Computed values

Calculations on Ba2O12PbSrTi4 (space group I4/mmm) with PBE+U (remark: doubtful) yield an electron effective mass of 0.66 m_e.
With PBEsol, we obtain for Pb substituting for Al in T2-MgAl2C2 (space group P-3m1) (1 in 12) a length of lattice vector a of 3.444 Å, a lattice constant c of 5.828 Å, an average bond length at the dopant site (4 nearest neighbors) of 2.391 Å and a ΔV/V (per-atom volumes) of 5.098 %.
Calculations on Al3AsGa3P5 (space group Cm) with PBEsol yield a directionally averaged hole effective mass (harmonic mean) of 0.259 m_e and a mixing enthalpy with respect to P1 GaAlAs2 and P1 GaAlP2 of 3.553 meV/atom.
With SevenNet-0 (machine-learned potential), we obtain for a (110)-oriented CdCo2Si surface (space group P4/mmm) (3.9-Å-thick slab) a surface energy σ of 1.51 J m⁻².
Calculations on a sheet of B2NP with r2SCAN yield a VBM depth below vacuum of 5.03 eV.
Calculations on the (100) surface of Fe2InSb (space group P21) (10.0 Å film) with PBEsol (remark: doubtful) yield a surface energy σ of 0.58 J m⁻².
Calculations on GePd3Si2W3 (space group P-6) with LDA yield a density of states within about 0.4 eV of the Fermi energy of 0.623 states/eV per atom and a mixing enthalpy with respect to P-62m WPdGe and P-62m WPdSi of -0.068 meV/atom.
Calculations on C2SiTi (space group P63mc) with r2SCAN (remark: doubtful: it includes the strain energy of another functional's geometry) yield an E_f of -0.25 eV atom⁻¹.